{"compound": "AuS", "space_group": "C2/m", "method": "HSE06+D3(BJ)", "theoretical minimum direct band gap [eV]": 1.968}
{"compound": "Zn4SiGe3O12", "space_group": "Cm", "method": "HSE06", "theoretical minimum direct band gap [eV]": 4.752}
{"compound": "CaSnC2O6", "space_group": "R-3", "method": "GW (G0W0@HSE06)", "theoretical minimum direct band gap [eV]": 6.046}
{"compound": "Ge6H14O5", "space_group": "C2", "system": "at 3 GPa", "method": "HISS", "theoretical minimum direct band gap [eV]": 4.988}
{"compound": "Mg3Zn3S2Se4", "space_group": "P3m1", "method": "HSE06", "theoretical minimum direct band gap [eV]": 2.847}
{"compound": "SnSi2O6", "space_group": "C222", "method": "HSE06@PBE", "theoretical minimum direct band gap [eV]": 5.209}
{"compound": "MgZn3Se2Te2", "space_group": "Cmm2", "method": "evGW0@r²SCAN", "theoretical minimum direct band gap [eV]": 2.473}
{"compound": "La4SiGeBr4", "space_group": "P2/m", "system": "+2.4% shear strain between [100] and [010]", "method": "B1WC", "theoretical minimum direct band gap [eV]": 0.916}
{"compound": "TiSiO4", "space_group": "I41/a", "system": "+4.5% uniaxial strain along [110]", "method": "LDA", "theoretical minimum direct band gap [eV]": 2.276}
{"compound": "C10H10Br4", "space_group": "P21/c", "method": "HSE06+D3(BJ)", "theoretical minimum direct band gap [eV]": 3.989}
{"compound": "InAl4N2P3", "space_group": "R3m", "system": "-1% biaxial strain in the (0001) plane", "method": "B1WC", "theoretical minimum direct band gap [eV]": 0.613}
{"compound": "ScInSi2O7", "space_group": "Imma", "system": "-2% biaxial strain in the (001) plane", "method": "HSE12s", "theoretical minimum direct band gap [eV]": 5.704}
{"compound": "Ge2Sn3ZnO6", "space_group": "P4mm", "system": "at 1 GPa", "method": "HSE06", "theoretical minimum direct band gap [eV]": 1.654, "hole effective mass mh* harmonically averaged over directions [m_e]": 1.506}
{"compound": "YScSe2O6F2", "space_group": "Pm", "method": "GLLB-SC", "theoretical minimum direct band gap [eV]": 6.404}
{"compound": "SrTiV2O8", "space_group": "C2/m", "method": "LDA+U", "theoretical minimum direct band gap [eV]": 2.679}
{"compound": "Ga2IBr", "space_group": "C2/m", "method": "GW (G0W0@PBEsol)", "theoretical minimum direct band gap [eV]": 1.167}
{"compound": "AgCd2InSe4", "space_group": "Cm", "method": "M11", "theoretical minimum direct band gap [eV]": 5.233}
{"compound": "Bi4As2Se3", "space_group": "P-3m1", "system": "+1.5% uniaxial strain along [1-100]", "method": "r²SCANh", "theoretical minimum direct band gap [eV]": 0.889}
{"compound": "Ti6In2O", "space_group": "Fm-3m", "method": "HSE06", "theoretical minimum direct band gap [eV]": 0.482}
{"compound": "Ga2Al8P4Sb5As", "space_group": "C2", "method": "M06", "theoretical minimum direct band gap [eV]": 1.946}
{"compound": "In2Ga2SnO8", "space_group": "C2/m", "method": "GW (G0W0@r²SCAN)", "theoretical minimum direct band gap [eV]": 3.215}
{"compound": "NaAlGeSe4", "space_group": "I-4", "method": "HSEsol", "theoretical minimum direct band gap [eV]": 3.024}
{"compound": "CaHgPH", "space_group": "P63mc", "method": "DD-r²SCANH", "theoretical minimum direct band gap [eV]": 1.467}
{"compound": "Ca2Si3O8", "space_group": "C2/m", "system": "+1% biaxial strain in the (001) plane, other dimensions held", "method": "HSE06", "theoretical minimum direct band gap [eV]": 6.496, "optical transition energy (median) [eV]": 14.68, "total energy per atom referenced to zero strain [meV per atom]": 2.015, "avg. in-plane stress (+ = tension) [GPa]": 3.445}
{"compound": "LaCuOS", "space_group": "P4/nmm", "method": "SCAN+rVV10", "theoretical minimum direct band gap [eV]": 1.938, "experiment": "band gap 3.1 eV (ZrCuSiAs type, direct)"}
{"compound": "Cd3Hg2SeTe4", "space_group": "R3m", "method": "HSE06", "theoretical minimum direct band gap [eV]": 0.644}
{"compound": "KMg4As3", "space_group": "R-3m", "system": "on the lattice of KMg4Sb3", "method": "PBEsol", "theoretical minimum direct band gap [eV]": 0.229}
{"compound": "BaGe4O9", "space_group": "P321", "system": "+1.6% biaxial strain in the (11-20) plane", "method": "HSE06", "theoretical minimum direct band gap [eV]": 5.118}
{"compound": "CdPbHg4Se2Te4", "space_group": "C2", "method": "GW (G0W0@PBEsol)", "theoretical minimum direct band gap [eV]": 1.917}
{"compound": "Cs2PdBi2", "space_group": "Cmcm", "method": "r²SCANh", "theoretical minimum direct band gap [eV]": 1.478}
{"compound": "Mg4P2BrCl", "space_group": "I-4", "method": "PBEsol+D3(BJ)", "theoretical minimum direct band gap [eV]": 1.932}
{"compound": "SrPbZn2O2S2", "space_group": "P3m1", "system": "-2.4% uniaxial strain along [11-20]", "method": "LDA", "theoretical minimum direct band gap [eV]": 2.042}